{"formula": "fergusonite LuO4Ta", "sg": "C2/c, monoclinic", "case": "Ru-for-Lu substitution, site fraction 1/4", "xc": "HSE06", "substitution energy E_sub [eV]": 9.1}
{"formula": "Cl6CrNaRb2", "sg": "Fm-3m, cubic", "case": "vanadium-for-Cr substitution, site fraction 1/4", "xc": "B3LYP", "computed E_gap (HOMO-LUMO) [eV]": 2.937, "net μ_spin per cell [Bohr magnetons]": 11, "largest local spin magnetic moment μ_spin [Bohr magnetons]": 2.705}
{"formula": "CuMn4S8", "sg": "F-43m, cubic", "xc": "PET-OMat-S (machine-learned potential)", "remark": "not the ground state", "polycrystalline P-wave velocity [km s⁻¹]": 5.256, "S-wave velocity of the polycrystalline material [km s⁻¹]": 2.991, "elastic Debye temperature θ_D [K]": 382.1}
{"formula": "Al3NiSc3Si2", "case": "slab model of the (10-10) surface, about 11 Å thick, orientation given in the ordered crystal's axes, with titanium in place of the outermost scandium", "xc": "LDA", "workfunction [eV]": 4.1}
{"formula": "O5Sc2V", "sg": "I-4, tetragonal", "xc": "r2SCAN+rVV10", "largest local spin magnetic moment μ_spin [Bohr magnetons]": 1.006}
{"formula": "Ir2MgRu2Sc3Zn4", "sg": "Cm, monoclinic", "xc": "PET-OMat-S (machine-learned potential)", "Hill shear modulus [GPa]": 48.29, "aggregate Young's modulus Y (VRH) [GPa]": 128.3, "highest Gamma-point phonon wavenumber of the calculated cell [1/cm]": 310.9, "ΔH_mix relative to Mg2RuIrZn2 (Amm2) and Sc2RuIrZn2 (Amm2) [meV atom⁻¹]": -20.95, "ν_VRH": 0.328, "polycrystalline P-wave velocity [km s⁻¹]": 4.643}
{"formula": "BeCN2", "sg": "I-4m2, tetragonal", "case": "(1 0 0) facet, 11.8 Å thick", "xc": "r2SCAN", "conduction band minimum below the vacuum level [eV]": 2.0}
{"formula": "InGaP2", "sg": "P-4m2", "case": "Si substituting for Ga (site 3 of 3), 1 in 8", "xc": "PBEsol", "substitution energy E_sub [eV]": 1.1}
{"formula": "H2I3", "sg": "Fdd2, orthorhombic", "xc": "optPBE-vdW", "remark": "doubtful", "average DOS within approximately ±0.4 eV of the Fermi level [states/eV per atom]": 0.542}
{"formula": "Cd2MgS3", "sg": "P3m1, trigonal", "case": "Al-for-Cd substitution (site 4 of 4), site fraction 1/12", "xc": "r2SCAN", "lattice constant a [Å]": 4.112, "c-axis lattice parameter [Å]": 19.96, "average distance from the dopant site to its 4 nearest neighbors [Å]": 2.285, "relative change in mean atomic volume [%]": -0.594}
{"formula": "Ag4Pd5Zn", "sg": "P4/mmm, tetragonal", "xc": "PET-OMAD-S (machine-learned potential)", "volume [Å³/atom]": 15}
{"formula": "Br4K2Sn", "sg": "C2/m, monoclinic", "case": "(1 0 0) facet, 18.6 Å thick", "xc": "HSEsol", "conduction band minimum below the vacuum level [eV]": 2.5}